First-principles data

According to GW (G₀W₀@PBE), tetragonal ZrOS in P4/nmm has a theoretical direct band gap of 1.637 eV.